DFT results

NbAu2 (space group P6/mmm, #191), at 4 GPa / hybrid DFT (HSE06) / calculated bandgap energy 0.00 eV
ScRhNi2 (space group P4/mmm) / DFT (r2SCAN) / lattice parameter a 3.722 Å / lattice parameter c 3.845 Å / ρ_calc 8.270 g/cm3 / mean nearest-neighbour distance 2.632 Å / average distance between Sc and its 12 nearest neighbours 2.661 Å
VTaAl6 (space group P4/mmm) / MS2 / calculated bandgap energy 0.00 eV
Hf2ZrTa3Mn6 (space group Cmmm) / optB88-vdW / net spin moment 0.06 μB per atom